Cd3ZnSe4 (space group P3m1) by PBEsol => hole effective mass (harmonic mean over directions) 0.145 mₑ